Computed values

compound, symmetry, system, theory, remark, result, lab value
Ba2Sm2Mn4O11, P2, -, HSE06 hybrid DFT, 4f levels left out, calculated VBM–CBM gap 0.00 eV, -
Fr2AgInBr6, Fm-3m, -, HSEsol, -, ΔHf -1.28 eV atom⁻¹, -
La2Te3, Pnma, no spin, r2SCAN+rVV10, -, cohesive energy 5.08 eV atom⁻¹, La2Te3 (I-43d): cohesive energy 4.76 eV per atom (heats of formation)
YPd4Ga3, P63/mmc, -, r2SCAN meta-GGA, -, calculated VBM–CBM gap 0.00 eV, -
Sr3Ni8B8, C2/m, -, r2SCAN meta-GGA, -, mass density 4.55 g/cm3; energy above the convex hull of competing phases 96 meV atom⁻¹; cohesive energy 5.15 eV atom⁻¹; electronic density of states at the Fermi level N(EF) 0.33 per eV per atom, -
Mo3Al4B2, Cmcm, -, r2SCAN meta-GGA, -, calculated VBM–CBM gap 0.00 eV, -
Co2Mn3SiO10(OH)2, Pm, -, r2SCAN+rVV10, -, mass density 5.25 g/cm3; energy above the convex hull of competing phases 42 meV atom⁻¹; cohesive energy 5.07 eV atom⁻¹, -
Ag3CuTeS, P21, -, HSE06+D3, -, volume 18.9 Å3/atom, -